DFT results

Q: What does PBEsol give for PtNi$_{3}$Ge$_{2}$Si$_{2}$ in Pm (uniaxial [010] strain of +0.5%)?
A: The average volume per atom is 13.3 Å^3/atom.

Q: What does PBE give for CaCu$_{3}$Zn$_{2}$ in Cmmm ((010) in-plane biaxial strain of -2%)?
A: The theoretical E$_{g}$ is 0.00 eV.

Task: estimate the PBE result for wurtzite GaSb (in the unit cell of AlSb).
Answer: nearest-neighbor distance averaged over all atoms 2.696 Å and avg. NN distance at the Ga site (4 neighbors) 2.698 Å

Task: estimate the PBE+D3 result for Li$_{2}$S in Fm$\bar{3}$m (in the unit cell of Li$_{2}$Se).
Answer: hole effective mass m$_{h}$* harmonically averaged over directions 0.765 m0

Task: estimate the LDA result for PtInTl in F-43m (on the lattice of PtInAl).
Answer: lowest q = 0 optical phonon frequency ν$_{opt}$ (minus sign if imaginary) 159.9 cm-1

Task: estimate the LDA result for Ta$_{3}$VO$_{10}$ in Pm ((001) in-plane biaxial strain of +2.4%).
Answer: mean in-plane normal stress in the tension-positive convention 7.103 GPa

Task: estimate the PBE result for 2H-SiC in P63mc.
Answer: G$_{H}$ 184.2 GPa, polycrystalline Young's modulus (Hill) 429.1 GPa, relative energy vs. the R3m polymorph 3.39 meV atom⁻¹, Hill-averaged Poisson ratio 0.165 and empirical-model Hv 27.81 GPa
Experiment gives SiC (4-layer polytype, P63mc) a Knoop hardness of 24.26 GPa (ceramic, 300 g load, mixed 4H/6H, powder with 0.6 wt% O). Experiment gives SiC (phase not stated) a shear modulus of 192 GPa (ceramic, armour-grade tile, density 3.154 g/cm3, ultrasonic) and a Poisson's ratio of 0.14 (ceramic grade SiC-3). Experiment gives SiC (α, P63mc) a Young's modulus of 400 GPa (ceramic, sintered).

Q: What does HSE06+D3(BJ) give for InGaO$_{3}$ in R$\bar{3}$ (uniaxial [0001] strain of +1.6%)?
A: The theoretical smallest valence-to-conduction band gap at the same k-point is 3.501 eV.
In experiments on unstrained InGaO3 (β-Ga2O3 type, C2/m), the band gap is 3.3 eV (approximate).

Task: estimate the PBE result for CrFe$_{2}$As$_{6}$ in P2/m.
Answer: unit cell dimension a 5.388 Å, b lattice parameter 2.898 Å, lattice parameter c 18.35 Å and ∠(a, c) of the conventional cell 90.10 °

Task: estimate the PBE+D3(BJ) result for Ga$_{3}$AlP$_{2}$Sb$_{2}$ in Pmm2.
Answer: theoretical smallest valence-to-conduction band gap at the same k-point 0.171 eV

Q: What does PBEsol give for CuNiCl$_{4}$ in Cmmm (remark: doubtful)?
A: The b lattice parameter is 8.370 Å.

Task: estimate the LDA result for H$_{4}$MgZnO$_{4}$ in C2/m (uniaxial [010] strain of -0.75%).
Answer: strain energy per atom 0.200 meV atom⁻¹ and stress along the uniaxial loading direction (positive for tension) -1.205 GPa

Q: What does PBE give for Mg$_{3}$Zn$_{4}$O$_{7}$ in R3m (R3m site ordering, fraction of unlike pairs = 14%)?
A: The average volume per atom is 12.3 Å^3/atom.

Q: What does PBE give for Pb$_{7}$SnS$_{4}$Se$_{4}$ in Cmmm ((100) in-plane biaxial strain of -0.5%)?
A: The strain energy per atom is 0.433 meV atom⁻¹ and the mean in-plane normal stress in the tension-positive convention is -0.495 GPa.

Q: What does PBE+U give for Sr$_{3}$CaCo$_{2}$O$_{6}$ in Cm?
A: The maximum atom-resolved spin moment is 2.560 μ_B.

Q: What does PBEsol+D3(BJ) give for MgCdPI in P3m1 (-1% biaxial strain in the (0001) plane)?
A: The average volume per atom is 28.0 Å^3/atom.

Q: What does r²SCAN give for TaAl in P$\bar{6}$m2 (remark: without LO-TO splitting)?
A: The top zone-centre optical mode is 337 cm-1.

Q: What does PBEsol give for PdCoGaAl in P4mm (under 8 GPa)?
A: The average DOS within approximately ±0.2 eV of the Fermi level is 0.455 states/eV per atom, the average Fermi velocity is 5.183 10⁵ m/s, the degree of spin polarisation around E$_{F}$ is 14.46 % and the maximum atom-resolved spin moment is 0.441 μ_B.

Q: What does PBE give for a free-standing 2D crystal of SiTe$_{2}$?
A: The average DOS within approximately ±0.2 eV of the Fermi level is 0.477 states/eV per atom and the mean in-plane stiffness (2D Young's modulus) is 13.14 N/m.

Task: estimate the PBE result for NaBaIn$_{2}$GaP$_{4}$ in P$\bar{4}$2m (uniaxial [001] strain of -1.5%) (remark: doubtful).
Answer: average DOS within approximately ±0.2 eV of the Fermi level 0.050 states/eV per atom

Q: What does PBEsol give for BaLaCo$_{2}$O$_{6}$ in P4/mmm?
A: The average volume per atom is 11.2 Å^3/atom.

Q: What does r²SCAN give for Li$_{2}$SnTeO$_{6}$ in R3?
A: The hole effective mass m$_{h}$* harmonically averaged over directions is 2.490 m0.

Task: estimate the PBE result for a free-standing 2D crystal of GeSnSe$_{4}$ (strained +3.2% along both in-plane axes).
Answer: nearest-neighbor distance averaged over all atoms 2.662 Å, height difference Δz between the highest and lowest atoms 3.063 Å, shortest Sn–X distance (X in the first shell) 2.756 Å and maximum first-shell bond length around tin 2.770 Å

Q: What does PBE give for WP in P63/mmc?
A: The heat of formation is 0.27 eV per atom.

Q: What does PET-MAD-S 1.6 (machine-learned potential) give for ZrSiC$_{2}$ in P6$_{3}$mc?
A: The C$_{44}$ is 39.03 GPa, the Hill-averaged Poisson ratio is 0.309, the longitudinal sound velocity v$_{l}$ (polycrystalline) is 7.485 km/s, the aggregate shear-wave velocity V$_{S}$ is 3.936 km/s and the Θ$_{D}$ (elastic) is 551.6 K.

Q: What does PBEsol give for Ga$_{2}$Cu in Fm$\bar{3}$m?
A: The theoretical E$_{g}$ is 0.00 eV.

Q: What does PBE give for Pb2SrCl6 in I4/mmm (remark: without LO-TO splitting)?
A: The top zone-centre optical mode is 250 cm-1.

Q: What does vdW-DF-cx give for CrNaO$_{2}$ in R$\bar{3}$m (under 10 GPa)?
A: The maximum atom-resolved spin moment is 2.794 μ_B.

Task: estimate the PET-OMat-S (machine-learned potential) result for KGeI3 in Pm-3m.
Answer: lowest q = 0 optical phonon frequency ν$_{opt}$ (minus sign if imaginary) -101.2 cm-1

Task: estimate the PBE0@PBE result for YAlO$_{3}$ in I4/mcm.
Answer: theoretical E$_{g}$ 6.23 eV

Q: What does GW (G₀W₀@PBE) give for CuAu-ordered GaAlN$_{2}$ (uniaxial [001] strain of +1.5%)?
A: The theoretical E$_{g}$ is 4.03 eV.

Task: estimate the r2SCANh result for GaIn3N4 in P-43m.
Answer: theoretical smallest valence-to-conduction band gap at the same k-point 0.776 eV